Simulation summary

According to DFT (PBEsol), Ca3Y2ScPt6 (space group C2) has a volume of 21.1 Å³ per atom.
According to DFT (PBEsol), SnRuCoMn (space group Pmmm, no. 47) has a volume of 13.9 Å³ per atom.